1. WSiC2 (No. 156), under an applied pressure of 16 GPa: r2SCAN density of states within about 0.4 eV of the Fermi energy 0.302 states/eV per atom
2. TaW5CN5 (P3m1), on the lattice of TaNb5CN5: PBE density of states within about 0.4 eV of the Fermi energy 0.518 states/eV per atom
3. YBa2Cu3O7 (Pmmm): PBEsol density of states within about 0.4 eV of the Fermi energy 0.313 states/eV per atom
4. Ti2Re2S7Se (No. 156): PBE (remark: doubtful) density of states within about 0.4 eV of the Fermi energy 0.566 states/eV per atom
5. TaSiC2 (No. 186): rSCAN density of states within about 0.4 eV of the Fermi energy 0.233 states/eV per atom
6. TaW3Si8 (No. 12), +3% [100] uniaxial strain: PBE density of states within about 0.4 eV of the Fermi energy 0.229 states/eV per atom, strain energy per atom 16.25 meV per atom, σ (uniaxial, tension positive) 12.19 GPa
7. NiCr2Se4 (No. 227), +1.5% [001] uniaxial strain: PBEsol (remark: doubtful) density of states within about 0.4 eV of the Fermi energy 0.548 states/eV per atom, spin polarization P close to the Fermi level 57.64 %, largest local magnetic moment (spin contribution) 2.796 μB
8. VSi (No. 216): PBE+D2 density of states within about 0.4 eV of the Fermi energy 1.349 states/eV per atom, spin polarization P close to the Fermi level 41.29 %, largest local magnetic moment (spin contribution) 0.572 μB
9. PdAu (No. 129): SCAN (remark: doubtful: the average over energy may be far from the value at the Fermi level itself, and can even change the other way) density of states within about 0.4 eV of the Fermi energy 0.739 states/eV per atom
10. CrN (I4/mmm), +2.25% shear strain between [110] and [001]: PBEsol (remark: doubtful) density of states within about 0.4 eV of the Fermi energy 0.630 states/eV per atom
11. VO2 (No. 87), under an applied pressure of 5 GPa: PBEsol (remark: doubtful: the average over energy may be far from the value at the Fermi level itself, and can even change the other way) density of states within about 0.4 eV of the Fermi energy 0.470 states/eV per atom, spin polarization P close to the Fermi level 82.27 %
12. WMoO4 (No. 113), with the lattice vectors of WHfO4: PBE density of states within about 0.4 eV of the Fermi energy 0.398 states/eV per atom, spin polarization P close to the Fermi level 1.15 %, largest local magnetic moment (spin contribution) 0.187 μB